According to MVS, a sheet of IrSF (remark: doubtful) has an IP of 6.48 eV.
According to r2SCAN meta-GGA, the (100) surface of Cs2YbCl4 (space group I4/mmm) (10.6 Å film) has an IP of 1.69 eV.